[LAK on r2SCAN geometries] amorphous Ga-Zn oxide (Ga:Zn = 5:1), Ga atom (neighbours O at 1.84, 1.84 and 1.88 Å; H at 1.55 Å; nearest metal Zn at 3.01 Å; 1.55 Å from the defect) at an O vacancy with one H 3.9 Å away (charge -1; as H on metal; the missing O was bonded to 2 Ga and 2 Zn; the metals nearest to the vacant site are Ga at 1.4 Å, Ga at 1.7 Å, Ga at 2.1 Å, Ga at 3.0 Å and Ga at 3.6 Å) (remark: such values missed their lab check; a learned potential made the glass; metals trap two of the electrons; the sign means little, as η is near 1): ⁷¹Ga quadrupole coupling C_Q (eQV_zz/h) = 20.4 MHz, asymmetry η_Q of the quadrupole coupling tensor = 0.91